Computed values

barium metatantalate (BaTa<sub>2</sub>O<sub>6</sub>) (No. 123)
functional: r2SCAN meta-GGA
calculated band gap: 2.69 eV
measured: BaTa2O6 (orthorhombic): band gap 4.1 eV